According to ωB97X-D3(BJ), the precursor complex in the gas-phase ligand metathesis of SiH$_2$I$_2$ with Al(C$_2$H$_5$)$_3$ giving SiH$_2$ICH$_2$CH$_3$ and Al(C$_2$H$_5$)$_2$I (singlet) has a d(Si–I) for the bond broken by the reaction of 2.43 angstrom, a Si-I Mayer bond order (bond broken by the reaction) of 1.08, a d(Al–C) for the bond broken by the reaction of 1.97 angstrom, an Al-C Mayer bond order (bond broken by the reaction) of 1.02, a separation of the silicon and carbon atoms between which the reaction forms a bond of 3.71 angstrom and a MBO of the Si–C bond that forms in the reaction of 0.00.